Simulation summary

V6InSn (Pm-3)
functional: DFT (r2SCAN)
ρ_calc: 7.01 g/cm3
ΔE vs. competing phases: 26 meV/atom
cohesive energy per atom: 4.28 eV atom⁻¹
DOS(EF): 0.86 per eV per atom

Ni3Tl2S2 (R-3m)
functional: DFT (r2SCAN)
ρ_calc: 8.93 g/cm3
ΔE vs. competing phases: 0 meV/atom
cohesive energy per atom: 3.77 eV atom⁻¹
DOS(EF): 0.55 per eV per atom